DFT results

## ordered Ga0.5Al0.5Sb in R3m
r2SCAN+rVV10 results
calculated VBM–CBM gap: 0.70 eV